The reaction O-H* + HfCpCl3 → O-Hf(C5H5)Cl2* + HCl (HfCpCl3 = trichloro(cyclopentadienyl)hafnium) at a full inhibitor layer of (dimethylamino)trimethylsilane (bound by SiMe3(NMe2) + H* → SiC3H9* + C2H7N; 2.8 per nm²), less one molecule per cell, on amorphous SiO₂ surface bearing 4.1 OH groups per nm² (supercell area of 1.45 nm²) was studied in ωB97M-V//r2SCAN+rVV10 (remark: not checked against measurements; one patch of a glass that a learned potential made; the slab has a lower form), where its transition-state level, with the zero of energy at the separated reactants equals -0.05 eV, its Ea from the adsorbed state equals 0.79 eV, its ΔE‡ shift of the TS level by the inhibitor (inhibited − uninhibited, best site on each) equals 0.29 eV, its energy of the adsorbed products relative to the separated reactants equals -0.30 eV and its E(separated products) − E(separated reactants) equals -0.10 eV.